Computed values

According to PBEsol, hexagonal MnNi₆Ga in P6̄m2, #187 has a formation energy from the elements of -0.17 eV atom⁻¹.
At the PBEsol level, MoSe2 in P-3m1 shows a formation energy from the elements of -0.49 eV atom⁻¹. Experiment gives MoSe2 (P63/mmc) a formation enthalpy of -234.4 kJ/mol (298 K, fluorine combustion calorimetry).